First-principles data

amorphous InGaZnO4, O atom (bonded to 2 In, 1 Ga and 1 Zn; 2.75 Å from the defect) at an O vacancy holding two H (charge 0; as one H on metal and a hydroxyl; the missing O was bonded to 3 In; nearest metals In at 2.0 Å, In at 2.1 Å, In at 2.3 Å, Zn at 3.0 Å and Zn at 3.2 Å); DFT-r2SCAN (remark: not checked against measurements; a learned potential made the glass; it may ionize in a larger cell; includes a lasting rearrangement of the glass; with the core hole its sign may differ); O 1s binding energy shift without final-state effects, relative to the O average in the defect-free film: 0.30 eV; initial-state contribution to the O 1s binding energy shift, referenced to the same atom with no defect present: -0.05 eV
loss of one H atom from adsorbed CH3NHCH to the Ni(111) surface, leaving CH3NHC* and H*; RPBE//rev-vdW-DF2; barrier height from the adsorbed reactant to the transition state: 0.05 eV
amorphous InGaZnO_x (In/Ga/Zn molar ratio 2/1/3), Zn atom (bonded to 5 O; 2.94 Å from the defect) at an O vacancy (charge +2; the missing O was bonded to 2 In, 1 Ga and 1 Zn; nearest metals In at 2.4 Å, In at 2.5 Å, Zn at 2.6 Å, Ga at 2.8 Å and Zn at 2.9 Å); LAK on r2SCAN geometries (remark: such values missed their lab check; a learned potential made the glass); C_Q(⁶⁷Zn): 12.7 MHz
zinc-blende boron phosphide, oxygen interstitial; DFT-HSE06 (remark: a further charge may be stable; a lower state may be missing; this method missed its lab check); only stable charge state: 0.00 e
wurtzite beryllium oxide in #186, hydrogen interstitial, charge +1, C3v symmetry, local vibrational mode: the only one, mainly a stretch of O-H; RPBE at r2SCAN's lattice; harmonic vibrational frequency: 3769 cm⁻¹
wurtzite ZnO in P63mc, Hf on Zn's site, charge +2; DFT-r2SCAN; O Bader charge (mean of 4 atoms, 2.0 Å from defect centre): -1.29 e; Bader atomic charge at a single O site (distance to defect centre: 3.0 Å): -1.30 e; Zn Bader charge (mean of 9 atoms, 3.3 Å from defect centre): 1.28 e; Bader atomic charge at a single Zn site (distance to defect centre: 3.4 Å): 1.28 e
p(2×2) asymmetric-dimer reconstruction of clean Si(100), C atom (bonded to H and 2 C, and to Si of the surface; one of 4 alike) of intact adsorbed benzene, surface coverage 0.85 nm⁻²; HSE06 ΔSCF on r2SCAN+rVV10 geometries (remark: not checked against measurements); core-level C 1s binding-energy shift (relative to C bonded to H and 2 C in gaseous C6H6): -1.05 eV
organosilicate glass (SiCOH) with one methyl group to each Si (modelled as Si22C22O33H66), reaction Si-O + H2 → Si-H + H-O of one molecule with one Si-O bond, lowest found in a search over such bonds; PBE0-D3(BJ) on r2SCAN+rVV10 geometries (remark: barely checked against measurements; the glass is a bond-switching model; probably about 0.2 eV too low, to judge by coupled cluster on molecules); energy of the transition state with respect to the separated reactants (free molecule and glass): 2.39 eV
gas-phase reaction Bi(SH)3 → Bi(SH)2 + SH; ωB97M-V//PBE0-D3(BJ) (remark: not checked against measurements); enthalpy of bond dissociation at 298 K: 220.5 kJ/mol; Gibbs free energy of reaction at 298 K and 1 bar: 177 kJ/mol; Gibbs free energy of reaction at 500 K and 1 bar: 147 kJ/mol; Gibbs free energy of reaction at 700 K and 1 bar: 118 kJ/mol
bixbyite In2O3 in Ia-3, vanadium (V, which isn't a vacancy) on In's site, on the In site with 6 O neighbours at a mean 2.19 Å, net spin 0 μB at charge +2 and 1 μB at charge +1; DD-r2SCAN; (2+/+) thermodynamic transition level above the valence band edge: 1.80 eV; (2+/+) thermodynamic transition level below the conduction band edge: 1.72 eV
beta-gallium oxide, carbon on the oxygen site, charge +4, on the O site with 3 Ga at 1.84 to 1.94 Å, atom: Ga with 4 O at 1.84 to 2.36 Å and 1 Ga at 2.55 Å, 1.1 Å from the defect; PBEsol ΔSCF on r2SCAN geometries (remark: such values missed their lab check, which had only other elements); Ga 2p binding energy shift with respect to the corresponding site in the pristine bulk: 1.64 eV; Ga 2p XPS chemical shift vs. the mean of all gallium sites in the defect-free crystal: 1.70 eV
amorphous InGaZnO_x (In/Ga/Zn molar ratio 1/3/2), O atom (bonded to 1 In, 1 Ga and 2 Zn; 2.93 Å from the defect) at an O vacancy holding one H (charge -1; as H on metal; the missing O was bonded to 1 In, 1 Ga and 1 Zn; nearest metals Zn at 1.5 Å, Ga at 1.6 Å, In at 2.4 Å, Ga at 3.1 Å and Zn at 3.3 Å); DFT-r2SCAN (remark: such values missed their lab check; a learned potential made the glass; the structure isn't a minimum in HSE06; metals trap two of the electrons, and in HSE06 such forms are almost never as stable as charge +1); ¹⁷O quadrupolar coupling constant C_Q: -2.27 MHz; EFG tensor asymmetry: 0.67
Σ5 (210) symmetric tilt grain boundary about the [001] axis in L12 Al3Sc, with Ti substituting for Al, number of solute atoms per unit GB area = 0.89 nm⁻²; PBEsol + Landauer transport (remark: the same calculation in r2SCAN missed its lab check on pure metals' clean boundaries; what a magnetic solute adds depends strongly on the functional; the functionals differ on the solute's moment; may not be converged; its magnetic state is unsure); impurity-induced excess boundary resistance (resistance × area): 0.48 fΩ m²; Sharvin-corrected specific resistance: 1.96 fΩ m²; mean electron reflectance: 53.2 %; G/A (Landauer): 0.2708 ×10¹⁵ S/m²
(10-14) MgCl2, reaction Mg* + 2 Cl* + THF(g) → Mg vacancy + MgCl2(THF)(g) at a top Mg atom (originally bonded to 5 Cl), A = 1.56 nm² per surface cell; r2SCAN+rVV10 (remark: not checked against measurements); overall reaction energy, normalised to the number of atoms removed: 2.03 eV
β-silicon nitride, oxygen on the nitrogen site, lowest formation energy configuration for each q; DFT-HSE06 (remark: a doubtful state; not checked against measurements); formation energy relative to the unstrained crystal at -1.5% hydrostatic volume strain, charge -1, Fermi energy at the valence band edge: 36 meV; formation energy relative to the unstrained crystal at +1.5% hydrostatic volume strain, charge -1, Fermi energy at the valence band edge: -50 meV; E_form(ε_biax = -2%) − E_form(ε_biax = 0), (001) plane, q = -1, EF = EV: 163 meV; E_form(ε_biax = +2%) − E_form(ε_biax = 0), (001) plane, q = -1, EF = EV: -299 meV; strain-induced shift in formation energy for the lowest-energy defect orientation, uniaxial stress along [100], -1% strain, q = -1, EF = E_VBM: -35 meV; strain-induced shift in formation energy for the lowest-energy defect orientation, uniaxial stress along [100], +1% strain, q = -1, EF = E_VBM: -70 meV
gas-phase reaction InEt2(hmds) + HF → InEt2F + SiMe3(NHSiMe3), hmds: bis(trimethylsilyl)amido; ωB97M(2)//PBE0-D3(BJ) (remark: not checked against measurements); heat of reaction at 298 K (ΔH, negative if exothermic): -44.0 kJ/mol
bare cobalt(0001), reaction [C2H5O]* + HfCl4 → Cl* + [C2H5O]HfCl3 at a full inhibitor layer of ethanol (bound by EtOH → C2H5O* + ½ H2; 5.4 per nm²), less one molecule per cell,, 1.47 nm² surface unit cell, gas-phase pressure of 10 Pa; transition-state theory on rev-vdW-DF2//r2SCAN+rVV10 (remark: not checked against measurements; other bonds change too; the reference layer relaxed to a lower form; with estimated vibrations); Arrhenius activation energy for desorption of the gaseous product at 250 °C: 0.58 eV; log10 k_des (k_des in s⁻¹) for the gaseous product at 250 °C: 12.6
short-circuited Ru(0001)/Pca2_1-Hf0.5Zr0.5O2(111)/Ru(0001) heterostructure, 6 cation planes thick, ordered alloy, hcp Ru strained to fit the film, abrupt single-domain model, polarization counted from cubic fluorite, with W in place of all the outermost cations and 1 O added for each outermost cation at its top interface, polarized away from the top interface; TASK on r2SCAN+rVV10 geometries (remark: not checked against measurements; the film became distorted at an interface); change in electron barrier height at the top interface relative to the stoichiometric interface: 0.02 eV
aqueous oxidation of the Si-Si bond of Si(SiH3)(PH2)(OH)-SiH3 (a cluster model of silicon with phosphorus) by HO2⁻, stepwise oxidation mechanism, 3 additional explicit waters, etchant concentration 1 mol/L; ωB97M-V/SMD//B3LYP-D4 (remark: this method missed its lab check); electronic energy of the reactant complex relative to the isolated reactants: -72.9 kJ/mol; Eel(TS1, Si-O formation) − Eel(separated reactants): -48.3 kJ/mol; electronic energy change on forming the intermediate adduct from the isolated reactants: -72.7 kJ/mol; electronic energy of the second transition state relative to the separated reactants (Si-O forms, Si-Si breaks, O-O breaks and H transfer): -45.3 kJ/mol; Eel(product complex) − Eel(separated reactants): -599.0 kJ/mol
wz-AlN with a cation-site Sc concentration of 41.7%, (0001) film, biaxial strain ε = 0%, one Al28Sc20N48 quasirandom cell, no domain walls; DFT-r2SCAN (remark: not checked against measurements); elastic constant C11: 297 GPa; elastic constant C12: 148 GPa; elastic constant C13: 136 GPa; elastic constant C33: 176 GPa; elastic constant C44: 101 GPa
hydroxylated α-cristobalite SiO2(101) with 4.9 single silanols per nm², etch step (*CH2)(*O)2SiF + HF(g) → (*O)2SiF2 + *CH3 (HF breaking the Si-C back bond; CH2 in place of one of the site's O neighbours), A = 1.63 nm² per surface cell; ωB97M-V//r2SCAN+rVV10 (remark: not checked against measurements); adsorption energy of the reactant in the initial state, negative when bound: -0.63 eV; reaction energy ΔEr from the isolated reactants to the product: -0.54 eV
H2* → 2 H* on PF3-precovered Rh(111) (3.0 PF3/nm²), lateral cell area: 1.01 nm²; rev-vdW-DF2 (remark: this method missed its lab check on clean surfaces' barriers; it may split as it lands); barrier height from the adsorbed reactant to the transition state: 0.02 eV
TiN in Fm-3m, Mn migration by the interstitial mechanism; DFT-r2SCAN; Q_Bader(Mn), lowest-energy state: 0.55 e; magnetic moment of the manganese atom in the minimum-energy configuration: 0.0 Bohr magnetons; relaxation volume in the lowest-energy state: 16.7 Å^3; nearest manganese-nitrogen separation in the lowest-energy state: 1.84 Å; nearest manganese-titanium separation in the lowest-energy state: 1.90 Å
polar orthorhombic ZrO2 with Ti substituting for 3.12% of the cations, zero external stress, one Zr31TiO64 SQS supercell, one domain, index 1 for the long axis and 3 for the polar axis, pointing along P relative to fluorite; DFT (LDA) (remark: not checked against measurements); piezo coefficient d33: -3.5 pm/V; piezo coefficient d31: -1.4 pm/V; piezo coefficient d32: -3.0 pm/V; piezo coefficient d15: -2.7 pm/V; piezo coefficient d24: 9.3 pm/V; film piezoelectric modulus d33,f under substrate clamping, along c: -4.99 pm/V
TaSi2 in P6222, interstitial P; DFT-r2SCAN (remark: not checked against measurements); formation energy above that of the most favorable P site, at the Ta-rich extreme where the formation energy of a native defect falls to zero: 5.10 eV; formation energy above that of the most favorable P site, at the Si-rich extreme where the formation energy of a native defect falls to zero: 3.03 eV; E_f − E_f,min for P sites at mid-range chemical potentials: 4.07 eV
TiCuGe in #62, r2SCAN-relaxed structure, b < a < c; DFT-HSE06; a-axis ρ₀λ figure of merit in the constant-mean-free-path approximation: 15.0 ×10⁻¹⁶ Ω m²; (ρ₀λ)_b, constant mean free path: 23.3 ×10⁻¹⁶ Ω m²; c-axis ρ₀λ figure of merit in the constant-mean-free-path approximation: 25.3 ×10⁻¹⁶ Ω m²; ρλ product (constant mean free path, from the direction-averaged conductivity): 20.1 ×10⁻¹⁶ Ω m²
gas-phase reaction InCl2(NEt2) → InHCl2 + EtN=CHMe; transition-state theory on ωB97M-V//PBE0-D3(BJ) (remark: not checked against measurements); log10 of the HPL rate constant k∞ in s⁻¹ at 200 °C: -3.2; log10 of the HPL rate constant k∞ in s⁻¹ at 300 °C: -0.4; log10 of the HPL rate constant k∞ in s⁻¹ at 400 °C: 1.6
Br⁻ + SbClBr⁺ ion-pair channel of gas-phase SbClBr2 under electron impact; CCSD(T)//ωB97X-D3(BJ) (remark: not checked against measurements); thermodynamic threshold (T = 0 K): 7.65 eV
bare W(110), reaction [C2H3O2]* + Ru(tmm)(CO)3 → [C2H3O2]Ru(tmm)(CO)2* + CO (Ru(tmm)(CO)3 = tricarbonyl(trimethylenemethane)ruthenium) at a full inhibitor layer of acetic acid (bound by AcOH → C2H3O2* + ½ H2; 7.4 per nm²), 1.48 nm² cell, gas at 10 Pa; transition-state theory on r2SCAN+rVV10 (remark: not checked against measurements; an unconfirmed saddle; with estimated vibrations); log10 of the net rate per site in s⁻¹ at 150 °C, ignoring competing reactions: -18.0; log10 of the net rate per site in s⁻¹ at 250 °C, ignoring competing reactions: -15.2; log10 of the net rate per site in s⁻¹ at 350 °C, ignoring competing reactions: -13.3
In2O3:Hf (Ia-3, [Hf] = 9.5×10²⁰ cm⁻³, 3.12% of In sites), uncharged dopants in a regular array, each next to 6 oxygen atoms, r2SCAN lattice as before doping, point symmetry 2 at the dopant, SOC ignored; TASK on r2SCAN geometries (remark: not checked against measurements; another form is close in energy, and other methods may prefer it); EF relative to the CB edge (undoped host, rigid bands, equal number of added electrons): 1.110 eV; DOS at the Fermi level in the rigid-band approximation (undoped host, same electron density): 1.6e+21 per eV per cm³
H at the coincidence interface of Cu(111) with Ta-terminated rock-salt TaN(111), one solute atom per 0.72 nm², matched at 13:9 surface cells, rotated by 13.9°, TaN strained by -2.3% and -2.3%; DFT-r2SCAN (remark: this method missed its lab check; an idealized interface, with no sites tried inside the TaN; the partner has distorted; the conductor would break within itself first); Rice-Wang ΔW_sep per solute, solute retained on the cleaved TaN surface (< 0 embrittling): -1.21 eV; areal change in work of separation caused by the solute (negative if embrittling), solute on the TaN fracture surface: -0.27 J/m2
amorphous HfO2 with 6.7 OH per nm², tetrakis(dimethylamido)titanium adsorbed, 1.19 nm² cell; transition-state theory on rev-vdW-DF2//r2SCAN+rVV10 (remark: not checked against measurements; includes a rearrangement of the surface; one patch of a glass that a learned potential made); activation energy for molecular desorption from the Arrhenius equation at 250 °C: 1.28 eV; common logarithm of k_des in s⁻¹ for the molecularly adsorbed species leaving intact at 150 °C: 7.2; common logarithm of k_des in s⁻¹ for the molecularly adsorbed species leaving intact at 250 °C: 10.1; common logarithm of k_des in s⁻¹ for the molecularly adsorbed species leaving intact at 350 °C: 12.1